Computed values

CuAu-I ordered In0.5Ga0.5As [P-4m2, #115], As vacancy, net charge +1 e, In/Ga ordering on alternate (001) planes, unlike the near-random real alloy by r²SCAN (remark: such values missed their lab check; one k-point can split like atoms by about 0.3 eV) → initial-state As 3d core-level shift (CLS) in binding energy vs. pristine bulk, mean over 2 atoms 3.9 Å from the defect centre 0.32 eV, initial-state As 3d core-level shift (CLS) in binding energy vs. pristine bulk, mean over 4 atoms 4.0 Å from the defect centre 0.40 eV, mean As 3d BE shift vs. defect-free bulk in the initial-state approximation (4 atoms 4.3 Å from the defect centre, lower-valued of 2 groups at this distance) 0.07 eV, arsenic 3d initial-state chemical shift in binding energy, referenced to the perfect lattice and averaged over the 2 atoms in the higher-valued of 2 distinct sets lying 4.3 Å from the centre of the defect 0.29 eV
gas-phase dissociative electron attachment e⁻ + Hacnac → CH3NHC(CH3)CHCO⁻ + CH3, parent molecule: 4-methylamino-3-penten-2-one by ωB97M-V//ωB97X-D3(BJ) (remark: not checked against measurements; a ground state's spin is unsure) → thermochemical onset at 0 K 3.60 eV
F_O in amorphous In-Ga-Zn-O (In:Ga:Zn = 4:2:3), on the oxygen site formerly bound to gallium at 1.82 Å, zinc at 1.97 and 2.02 Å and indium at 2.26 Å by HSE06 (remark: a learned potential made the glass; not checked against measurements; one site in one model) → (+/-) transition level below the conduction band -0.91 eV
gas-phase ion-pair formation e⁻ + GaMe2(OSiMe3) → GaMe2⁺ + OSiMe3⁻ + e⁻ by B2GP-PLYP-D3(BJ)//ωB97X-D3(BJ) (remark: not checked against measurements) → thermochemical onset at 0 K 7.90 eV
a free-standing (011) film of 8 cation layers cut from polar orthorhombic (Pca21) ZrO2, polar axis c, with 1 HCl taken up on each face per 38 Å² cell by one-shot HSE06 on r²SCAN+rVV10 orbitals and geometries (remark: not checked against measurements; includes the effect of the field from its faces' net charge; it may have no barrier to the lower form; rough, as the bare film leaves this phase; only metastable) → adsorption energy per HCl relative to the bare film (negative if favorable) -1.237 eV
aqueous half-reaction [Fe(OH)(H2O)5]²⁺ + H⁺ + e⁻ ⇌ [Fe(H2O)6]²⁺ by ωB97M-V/SMD//B3LYP-D4 with 12 explicit outer waters (remark: the method's mean absolute error on like measurements is 0.19 V) → E⁰ vs. standard hydrogen electrode 1.13 V
single Cu adatom on a pseudomorphic Ru bilayer on Cu(111) by transition-state theory on PBEsol (remark: not checked against measurements; the adatom is partly embedded, or the surface buckles under it; probably depends on the cell's size; the added element's arrangement is assumed; the prefactor is assumed, and may be tenfold off) → hopping rate per path in the easiest direction at 25 °C 0.014 s⁻¹, hopping rate per path in the easiest direction at 100 °C 16 s⁻¹, hopping rate per path in the easiest direction at 250 °C 50000 s⁻¹, hopping rate per path in the easiest direction at 400 °C 4.6e+06 s⁻¹
excess Mo atom in non-crystalline In2O3, q = 0, ensemble mean over amorphous models, lowest-energy site in each by r²SCAN (remark: not checked against measurements; a learned potential made the glass; charge or spin leaves the guest in some cells) → solution energy relative to bulk Mo -0.12 eV, incorporation energy relative to an isolated Mo atom -5.73 eV
rutile tin(IV) oxide [P42/mnm, #136], N substitutional on O adjacent to a Ta substitutional on Sn, charge 0, atom: N with 1 Ta at 1.89 Å and 2 Sn at 2.06 to 2.09 Å, part of the defect by r²SCAN → net Bader charge on N in the ground state -1.49 e
missing oxygen atom in amorphous Ga-Zn oxide with an Ga-to-Zn atomic ratio of 2:1, simulation cell of 168 atoms, sample ID 8 by HSE06 + transition-state theory with r²SCAN prefactors (remark: a learned potential made the glass; not checked against measurements; corrected for the glass's own relaxation) → lg(D / cm² s⁻¹) at 100 °C, Fermi level at E_C, with trapping at charge 0 -34.7, lg(D / cm² s⁻¹) at 200 °C, Fermi level at E_C, with trapping at charge 0 -27.6, lg(D / cm² s⁻¹) at 300 °C, Fermi level at E_C, with trapping at charge 0 -23.0, lg(D / cm² s⁻¹) at 400 °C, Fermi level at E_C, with trapping at charge 0 -19.8
t-phase HfO2 (P42/nmc) with 6.25% Nd (cation-site basis) and 1.56% compensating O vacancies (O-site basis), epitaxially strained to the (111) plane of the polar phase at -2% biaxial strain, in its own lowest-energy orientation, single Hf30Nd2O63 SQS by r²SCAN (remark: not checked against measurements; the tetragonal cell is distorted, and is tetragonal only on average) → tr(ε_∞)/3 4.70
amorphous In2O3 (a-In2O3), In atom (with a share of the trapped electrons; neighbours O at 2.09, 2.14, 2.14 and 2.47 Å; nearest metal In at 3.04 Å; 4.18 Å from the defect) at interstitial H (charge -1; as a hydroxyl; nearest metals In at 2.3 Å, In at 2.6 Å, In at 2.7 Å, In at 2.8 Å and In at 3.0 Å) by r²SCAN (remark: such values missed their lab check, which had only other elements; a learned potential made the glass; it may ionize in a larger cell; metals trap two of the electrons, and in HSE06 such forms are almost never as stable as charge +1; includes a lasting rearrangement of the glass; the sign means little, as η is near 1) → ¹¹⁵In quadrupolar coupling constant C_Q -204 MHz, electric field gradient asymmetry parameter 0.99
the aqueous cleavage of the Si-Si bond of Si(SiH3)2(OH)-SiH3 (a cluster model of silicon) by HF, 4 further explicit waters, etchant at 1 mol/L, associative path by PBE0-D3(BJ)/SMD//B3LYP-D4 (remark: this method missed its lab check) → free energy of the product complex with respect to the isolated reactants at 25 °C -58.0 kJ/mol
aqueous conversion of [Zr(O2)(OH)3(H2O)]⁻ (roughly trigonal prismatic, singlet, ligand bound by 2 O) to [Zr(O2)(OH)3]⁻ (trigonal bipyramidal, singlet, ligand bound by 2 O), balanced by liquid water; ligand, in any protonation state: peroxide by PBE0-D3(BJ)/SMD//B3LYP-D4 with no outer waters (remark: not checked against measurements) → standard Gibbs free energy change at 25 °C -1.4 kJ/mol
dissociation of adsorbed N(CH3)2 into adsorbed CH3NCH2 and an adsorbed H atom on Si-terminated IrSi(011) (axes b < a < c) by rev-vdW-DF2 (remark: not checked against measurements) → ΔE_rxn (species adsorbed separately) 0.29 eV
reaction Ru(acac)3* → Ru(CH3C(O)CHC(CH2)O)(acac)2* + H* on Ru(0001) precovered with 5.0 O per nm², 1.59 nm² cell, acac: acetylacetonate by harmonic transition-state theory on optB88-vdW//rev-vdW-DF2 (remark: the same calculation in rev-vdW-DF2 missed its lab check on clean surfaces' barriers; may be too fast, as any rise to the separated fragments isn't counted) → log10(k_f/s⁻¹) at 200 °C 11.4, log10(k_f/s⁻¹) at 300 °C 11.6, log10(k_f/s⁻¹) at 400 °C 11.8
GaCl3 on the bare (10-10) surface of wurtzite ZnO, molecular adsorption, coverage 0.75 nm⁻² by r²SCAN+rVV10 (remark: not checked against measurements; counts from the monomer, though the vapour can be largely dimers) → adsorbate binding energy E_b (more negative = stronger binding) -3.11 eV
monoclinic ZrO2(001) on amorphous SiO2, model's 2 O atoms bonded to two Si and one Zr in the amorphous SiO2 in a stack by PBEsol on HSE06 geometries (remark: atoms' shifts narrowly missed their lab check; one small model of the interface; includes this model's interface dipole) → mean initial-state O 1s binding-energy shift (relative to the mean line inside the monoclinic ZrO2) 1.03 eV, lowest initial-state O 1s binding-energy shift (relative to the mean line inside the monoclinic ZrO2) 0.97 eV, highest initial-state O 1s binding-energy shift (relative to the mean line inside the monoclinic ZrO2) 1.10 eV
pristine Si(001)(2×1), band of the Si-As stretch of AsH2 bonded to Si (mixed with the motion of the slab's own bonds; one mode per cell) at the reacting site after the step AsH3(g) → AsH2* + H* (at the two atoms of one dimer (bare Si and bare Ge)), cell area 2.4 nm² by PBEsol (remark: the product may have lower forms; less sure, as it couples to atoms that were held) → harmonic wavenumber 393 1/cm
a-InGaZnO (In:Ga:Zn = 2:1:3), O atom (bonded to 1 In and 3 Zn; 2.92 Å from the defect) at an O vacancy holding two H (charge +2; as one H on metal and a hydroxyl; the missing O was bonded to 1 In and 2 Zn; nearest metals Zn at 1.9 Å, In at 2.2 Å, Zn at 2.4 Å, In at 3.1 Å and Zn at 3.6 Å) by r²SCAN (remark: such values missed their lab check; a learned potential made the glass) → ¹⁷O quadrupolar coupling constant C_Q 1.60 MHz, electric field gradient asymmetry parameter 0.71
reaction [Ga(H2O)6]³⁺ + C2H2N3⁻ ⇌ [Ga(C2H3N3)(OH)(H2O)4]²⁺ + H2O in aqueous solution, ligand, in any protonation state: 1,2,4-triazole by ωB97M-V/SMD//B3LYP-D4 with 12 explicit outer waters plus a DLPNO-CCSD(T) correction found without them (remark: the same calculation in ωB97M-V/SMD missed its lab check; the method's mean absolute error on like measurements is 2.3 log units) → binding constant expressed as log10 K at 25 °C 9.1
cubic boron nitride, B vacancy adjacent to a N vacancy, charge +2, spin 1, about C3v symmetry, nucleus: B with 4 N at 1.56 to 1.57 Å, 3.86 Å from the atom with the most spin, mean of 6 alike by PBEsol on HSE06 geometries → isotropic ¹¹B hyperfine coupling constant 0.62 MHz, A_dip(¹¹B) (A∥ = A_iso + 2A_dip) 0.44 MHz, e²qQ/h for ¹¹B 0.08 MHz, spin-up minus spin-down electron count in the atom's Voronoi cell 0.004 electrons
Q³ α-cristobalite SiO2(101) surface (4.9 SiOH nm⁻²), gain peak (mostly the O-H stretch of hydrogen-bonded OH bonded to Si) in the infrared difference spectrum (after less before, reacting groups only, field normal to the surface, 20 cm-1 line width) of the step O-MoCl4* + H2O → O-MoCl3(OH)* + HCl (earlier: MoCl5 binds at O-H and loses Cl as HCl), cell area 1.6 nm² by r²SCAN+rVV10 (remark: such values missed their lab check in r2SCAN+rVV10; the product may have lower forms) → harmonic wavenumber 3653 1/cm
SiBCN glass (H atomic fraction 8%, model stoichiometry Si28B24N54C8H10), reaction B-N + NH3 → B-NH2 + H-N of one molecule with one B-N bond, at a representative 1.58 Å B–N bond, attacked B coordinated by 3 N, leaving N by 3 B and 1 Si at 103°, 106° and 136° to the bond by transition-state theory on r²SCAN+rVV10 (remark: not checked against measurements; the glass is a bond-switching model; other bonds change too; this glass's gap and easiest reactions may be those of defects; no tunnelling or back reaction) → log10 of the rate in s⁻¹, normalized per bond, at the equilibrium gas loading for 1 bar and 400 °C -10.0, log10 of the rate in s⁻¹, normalized per bond, at the equilibrium gas loading for 1 bar and 900 °C -4.0
C15 HfMo2, after r2SCAN structural relaxation by PBEsol → v_F (Fermi-surface average) 6.17 ×10⁵ m/s
sapphire (aluminum(III) oxide), F substitutional on O, defect charge +1, concentration 1e20 cm⁻³, carrier-phonon scattering not included by PBEsol (partly with r²SCAN force constants) + T-matrix and Boltzmann transport (remark: the same calculation in r2SCAN missed its lab check on dopants that give free carriers; the defect's scattering is probably a little low) → in-plane (⊥ c) lattice thermal conductivity at 300 K 33.9 W/m-K, phonon thermal conductivity parallel to the c-axis at T = 300 K 34.7 W/m-K
layer of atomic O on the Si-terminated CoSi2(111) surface, oxygen coverage 10.1 nm⁻² by r²SCAN+rVV10 on rescaled rev-vdW-DF2 geometries (remark: the same calculation in rev-vdW-DF2 missed its lab check on pure metals; the thin clean slab is slightly more stable with its upper planes slid; the layer reconstructs the surface, and other reconstructions may be lower; metastable, as a structure with a displaced host atom lies lower) → mean adsorption energy per O atom (O taken from gaseous H2O minus H2, negative if exothermic) -0.75 eV
interstitial hydrogen close to the interface of Al2O3 with the (0001) face of 4H-SiC, 4.8 Å into the 4H-SiC from interface 2, the C face, (000-1), of 4H-SiC against Al2O3, bonded to 1 C + 1 Si at charge +1, bonded to 3 Si at charge -1 by r²SCAN (remark: one site in one model; the same calculation in HSE06 missed its lab check) → thermodynamic charge-state transition energy (+1/-1) measured from the valence band top of 4H-SiC 1.36 eV
gaseous Ti(OEt)2⁺, doublet, cation of: diethoxotitanium by ωB97X-D3(BJ) → zero-point energy 3.854 eV
CCH2CH2C* + O* -> CCH2CHC* + OH* on Ir (111) by optB88-vdW//rev-vdW-DF2 (remark: not checked against measurements) → ΔE_rxn (species adsorbed separately) 0.60 eV
a free-standing (101) film of 3 cation layers cut from rutile (P42/mnm) TiO2, bare by one-shot HSE06 on r²SCAN+rVV10 orbitals and geometries (remark: not checked against measurements; these methods wrongly put other TiO2 phases below rutile) → energy relative to bulk rutile (P42/mnm) 660.7 meV per cation
RhO(CH2CHCH2) on Rh(211) by RPBE//rev-vdW-DF2 (remark: the same calculation in rev-vdW-DF2 missed its lab check) → energy of formation from Rh(s), CH4(g), H2O(g) and H2(g) 3.61 eV